{"formula": "Al2AgCuCo", "sg": "Cmcm", "xc": "WC", "remark": "doubtful: it includes the strain energy of another functional's geometry", "energy of mixing from CoCu2Al2 and CoAg2Al2 in the I4/mmm structure [meV/atom]": 28.17}